[transition-state theory on rev-vdW-DF2//r2SCAN+rVV10] β-Si₃N₄(0001) surface with 6.0 NH₂/nm² and 6.0 NH/nm², reaction N-H* + ScCp3 → N-Sc(C5H5)2* + CpH (first ligand exchange), 1.50 nm² cell (remark: r2SCAN+rVV10 missed its lab check on barriers): common logarithm of the rate coefficient in s⁻¹ for reaction from the adsorbed state at T = 100 °C = -5.1, common logarithm of the rate coefficient in s⁻¹ for reaction from the adsorbed state at T = 200 °C = -1.3, common logarithm of the rate coefficient in s⁻¹ for reaction from the adsorbed state at T = 300 °C = 1.1, common logarithm of the rate coefficient in s⁻¹ for reaction from the adsorbed state at T = 400 °C = 2.9
[DFT (PBEsol)] copper [Fm3̄m, cubic], nickel atoms randomly occupying copper lattice sites, 25.0 per 100 lattice sites: root-mean-square displacement of atoms from their ideal lattice positions = 0.02 angstrom, greatest principal strain in any simulation cell with respect to the perfect crystal of equal volume, uncertain by ≤2 points = 0.2 %
[transition-state theory on PBEsol with r2SCAN+rVV10's prefactor] lone In ad-atom on Os(0001) (remark: the same calculation in r2SCAN+rVV10 missed its lab check on barriers; only a scale, as the barrier is under 3 kT): hop frequency per pathway in the easiest direction at 100 °C = 8.2e+10 s⁻¹, hop frequency per pathway in the easiest direction at 250 °C = 1.8e+11 s⁻¹, hop frequency per pathway in the easiest direction at 400 °C = 2.9e+11 s⁻¹
[r2SCAN+rVV10] fluorinated α-phase Al₂O₃(0001) with 10.2 F per square nanometre, top Al atom (originally bonded to 3 F and 3 O) carrying 1 I (the surface has 1 F fewer), in a rebuilt form of the surface, 1.37 nm² cell (remark: the surface has many rebuilt forms, and lower ones may exist): Δz of the Al atom (positive outward) = 0.02 angstrom
[PBEsol ΔSCF on r2SCAN+rVV10 geometries] clean W(110), Cl atom (bonded to Si) of intact adsorbed SiH2Cl2, coverage 0.88 per nm² (remark: its lab check passed, but had no case like this; at best metastable, as a reacted form is lower): Cl 2p3/2 BE (vs. E_F, one-point calibration to experiment) = 199.09 eV
[HSE06 ΔSCF on r2SCAN geometries] cubic yttrium sesquioxide, Hf_Y defect, charge -1, on the Y site with 6 O at 2.25 to 2.33 Å, atom: Y with 6 O at 2.24 to 2.46 Å, 3.5 Å from the defect (remark: such values missed their lab check, which had only other elements): Y 3d core-level shift relative to the same site in the perfect crystal = -1.08 eV, Y 3d binding energy minus its site-averaged value in the defect-free lattice = -1.11 eV
[harmonic transition-state theory on r2SCAN+rVV10//rev-vdW-DF2] the reaction (CH3)2NNH2* → CH3N(CH2)NH2* + H* on Ru(0001) precovered with 4.9 C2H5 per nm², 1.02 nm² cell (remark: the same calculation in rev-vdW-DF2 missed its lab check on clean surfaces' barriers; the layer has a lower arrangement that the search missed; the search may have missed a lower arrangement of the layer; may be too fast, as any rise to the separated fragments isn't counted): log₁₀ of the forward rate constant k_f (s⁻¹) at 200 °C = 5.2, log₁₀ of the forward rate constant k_f (s⁻¹) at 300 °C = 6.4, log₁₀ of the forward rate constant k_f (s⁻¹) at 400 °C = 7.3
[PBEsol on r2SCAN geometries] tantalum(III) nitride [P6̄m2, hexagonal], Sn diffusion by exchange with a vacancy, on N's site, paired with a vacancy of N (remark: not checked against measurements; may not be converged with the cell's size; a structure wasn't relaxed in its final electronic state): solute–vacancy binding energy (positive = attractive) = 0.65 eV
[r2SCAN on HSE06 geometries] diamond (carbon), Si_C–Cᵢ pair, charge +1, spin 1/2, about Cs symmetry, nucleus: C with 3 C at 1.30 to 1.44 Å, part of the defect and with the most spin (remark: in a test radical the isotropic part was over 25% off the all-electron value): ¹³C isotropic hyperfine parameter a_iso = 192 MHz, anisotropic ¹³C HFC A_aniso (A∥ = A_iso + 2A_aniso) = 71.6 MHz
[RPBE on rescaled r2SCAN geometries] tantalum monophosphide [I4₁md, tetragonal], free-standing (001) nanofilm (thickness 0.57 nm), 4 atomic layers, unlike faces with the top one Ta-terminated, with 9 H atoms/nm² adsorbed in an ordered layer on the top face, in a competing spin state with moments of up to 0.17 μB that sum to 0.21 μB (remark: the relaxation wasn't fully converged; functionals differ widely on its moments): energy above the non-magnetic state per 5-atom cell = 0.00 eV
[DD-PBE0 on HSE06 geometries] 4H-SiC [P63mc], C on Si's site next to vanadium (V, which isn't a vacancy) on Si's site, 4H polytype, charge -1, spin 1, on the quasi-cubic site of Si and the quasi-cubic site of Si, about C1 symmetry, nucleus: V with 4 C at 2.01 to 2.05 Å, part of the defect and with the most spin (remark: not checked against measurements): ⁵¹V quadrupolar coupling constant = -2.46 MHz
[r2SCAN+rVV10] Pt(001)/P4mm-BaTiO₃(001)/Pt(001) junction in short circuit, 17 cation planes thick, ending in BaO, fcc Pt strained to fit the film, abrupt single-domain model, with Pb in place of all the outermost cations at its top interface, polarized toward the top interface, planes counted from the interface that the polarization points away from (remark: not checked against measurements): DOS(E_F) of cation plane 1 = 0.014 per eV per cation, DOS(E_F) of cation plane 2 = 0.016 per eV per cation, DOS(E_F) of cation plane 3 = 0.00030 per eV per cation, DOS(E_F) of cation plane 4 = 0.00095 per eV per cation, DOS(E_F) of cation plane 5 = 7.8e-06 per eV per cation, DOS(E_F) of cation plane 6 = 6.9e-05 per eV per cation
[r2SCAN-D4/SMD//B3LYP-D4] reaction of aqueous HF₂⁻ with the SiF₃–SbH₂ cluster (Sb-doped Si model) breaking the Si–Sb bond, 3 further explicit waters, etchant at 1 mol/L, associative path (remark: this method missed its lab check; the change with temperature is unreliable): log10 of the Eyring rate constant per bond (s⁻¹) at 80 °C and 1 M etchant = 7.5
[ωB97X-D3(BJ)] gaseous NbCl5(py)⁻, doublet, anion of: pentachloro(pyridine)niobium: q_Hirshfeld(Nb) = 0.56 e, lowest Cl Hirshfeld atomic charge = -0.36 e, highest q_Hirshfeld among the Cl atoms = -0.29 e, Hirshfeld partial charge on the C5H5N ligand = 0.05 e, Hirshfeld atomic spin population of niobium = 0.80, minimum Hirshfeld spin population on any Cl atom = 0.00
[RPBE//rev-vdW-DF2] decomposition of adsorbed CH₂CO to adsorbed CH₂ and adsorbed CO on the Rh(100) surface: forward barrier E_a,fwd, referenced to the adsorbed reactant = 0.39 eV, TS energy vs. gas-phase reactant = -0.84 eV
[r2SCAN+rVV10] anatase TiO2 with 3 Ga for Ti and 1 interstitial Ga in 16 formula units, lowest arrangement found, stress-free, space group P1, the ideal anatase cell's axes a ≤ b (remark: this method missed its lab check; the cell is polar, so this may be a frozen ferroelectric's response): Δε_soft/ε_ion along b = 0.11, relative weight of the soft mode in the phonon part of the permittivity (E ∥ c) = 0.11